Simulation summary

At the DFT-PBE level, the (110) surface plane of L10 NiPd (9.6 Å film) shows an electronic density of states near the Fermi level (within about 0.2 eV) of 1.643 states/eV per atom, a spin polarization around the Fermi energy of -80.36 % and a max. atomic spin moment ms of 0.914 μB.
According to DFT (r2SCAN), monoclinic MnSnSbAsO8 (Cm) (remark: doubtful) has an electronic density of states near the Fermi level (within about 0.4 eV) of 0.066 states/eV per atom and a spin polarization around the Fermi energy of 61.86 %.